First-principles data

Cd5S3Te2 in I-4m2, -1.5% strain applied along the [001] axis
functional: PET-OMAD-S+D3(BJ) (machine-learned potential)
volume: 27.2 Å³ per atom

CsRbMg2Bi2 in P4mm
functional: HSE06 hybrid DFT
calculated band gap: 0.90 eV

sodium lead sulfide (Na2PbS2) in P-3m1
functional: GGA-PBEsol
elastic Debye temperature: 248.5 K

Rh3NiGa2 intermetallic in P-3m1, strained +2.25% in shear between [0001] and [11-20]
functional: PBEsol+SOC
net magnetic moment: 0.20 μB per atom

Sr2Hf3S8 in C2/m
functional: DD-r2SCANH
calculated smallest direct gap: 3.217 eV

Ti2ZrVGe2 in P-4m2, -1.5% biaxial strain in the (001) plane
functional: GGA-PBEsol
calculated band gap: 0.00 eV

TaCo2Cu intermetallic in P4/mmm
functional: GGA-PBEsol
elastic Debye temperature: 445.8 K

Pb2Ge3 in R-3m
functional: DFT-LDA
volume: 28.0 Å³ per atom

Ti2TeSe5 in Pm
functional: r2SCAN+D3(BJ)
density of states within about 0.4 eV of the Fermi level: 0.178 states/eV per atom
highest zone-centre vibration of the computed cell: 329.5 cm⁻¹
energy of mixing from TiSe3 and TiTe3 in the P21/m structure: 2.695 meV/atom

LaYPt2 intermetallic in Amm2
functional: GGA-PBEsol
resistivity at 300 K: 17.7 μΩ cm

MgCu2SiS2Se2 in Fmm2
functional: HSE06 hybrid DFT
calculated band gap: 2.44 eV

zinc-blende cadmium oxide, external pressure of 9 GPa
functional: TPSSh
calculated smallest direct gap: 0.443 eV
experimental value: CdO (phase not stated) at ambient pressure: smallest direct gap 2.28 eV (100 K, thermoreflectance)

manganese rhodium cobalt silicide (MnRhCoSi) in F-43m
functional: HSE06 hybrid DFT
volume: 12.4 Å³ per atom

Mg3Y2Mn in P4/mmm
functional: optB88-vdW
density of states within about 0.2 eV of the Fermi level: 0.973 states/eV per atom
spin polarisation near the Fermi level: -8.10 %
largest spin moment on one atom: 3.527 μB

NiCuAg3 intermetallic in Cm, external pressure of 16 GPa
functional: HSE06 hybrid DFT
calculated band gap: 0.00 eV

cesium tantalum sulfide (Cs3TaS4) in I-43m, with the lattice vectors of Tl3TaS4
functional: r2SCAN meta-GGA
mean distance to the nearest neighbour: 2.602 Å
mean distance from the Cs site to its 4 nearest neighbours: 3.163 Å